With r²SCAN+rVV10, we obtain for the (33-1) surface of CdZn2Se3 [Cc] (ending in CdZn2Se3 over CdZn2Se3, from the bulk band edges) an ionization potential of 5.9 eV.
Calculations on Cd and Mg on each other's sites in MgCdSi2P4 [I-4] (charge: 0) with DFT (r2SCAN) yield an energy to exchange two nearby atoms of 0.03 eV.